compound; space group; method; atomic volume [Å3/atom]
Si5CGe4; I-4m2; GFN1-xTB (tight binding); 20
NiAs-type barium oxide; -; DFT-LDA; 20